DFT results

compound; symmetry; system; theory; result
GeSi5; Imm2; Ga substituting for Si (Ga_Si) (next to 2 Ge and 2 Si), on 1 of 25 sublattice sites; DFT (PBE); "a 3.897 Å; b 11.69 Å; c 5.534 Å; average of the 4 shortest interatomic distances from the doping site 2.428 Å; volumetric strain based on volume per atom 0.472 %"
delta-titanium hydride; Fm-3m; (111) face, 17.9-Å-thick slab; DFT (PBEsol); work function 4.2 eV